DFT results

Formula	Symmetry	Functional	Result
SrZnAgSn2	#119	r2SCAN meta-GGA	density of states within about 0.2 eV of the Fermi level 0.225 states/eV per atom; Drude plasma energy (mean over directions) 4.517 eV; Drude plasma energy (in the basal plane) 4.822 eV; Drude plasma energy (along c) 3.835 eV; resistivity times mean free path, ρλ (mean over directions) 22.85 10⁻¹⁶ Ω m²; resistivity times mean free path, ρλ (in the basal plane) 20.51 10⁻¹⁶ Ω m²
Nb2CN	#36	r2SCAN meta-GGA	density of states within about 0.2 eV of the Fermi level 0.499 states/eV per atom